Calculated properties

Pt2PdGe4 (11-20) [R-3m], t_film = 7.9 Å by MS-PBEl -> work function φ 4.6 eV
CaRuCuSi2 (100) [I-4m2], t_film = 6.0 Å by N12 -> work function φ 3.7 eV
VIr2Zn [P4/mmm], (110) surface, 5.9 Å film by rev-vdW-DF2 -> work function φ 5.2 eV
HfTiSSe3, Ga substituting for Ti in a sheet, 1 in 6 by optPBE-vdW -> work function φ 6.0 eV
TiIrCoSi [F-43m], (110) surface, 4.2 Å film by PBEsol (remark: not the ground state) -> work function φ 4.3 eV
ZrS2, substitutional arsenic on the sulfur site in a sheet, 1 out of 24 by HSE06 (remark: doubtful: the cell isn't fully relaxed) -> work function φ 6.3 eV
LaYRuPd (110) [F-43m], t_film = 4.9 Å by vdW-DF3-opt1 -> work function φ 3.2 eV
Mo2GaC, (10-10) slab, t ≈ 8 Å, outermost Ga atoms replaced with Sn by HSE06 -> work function φ 4.3 eV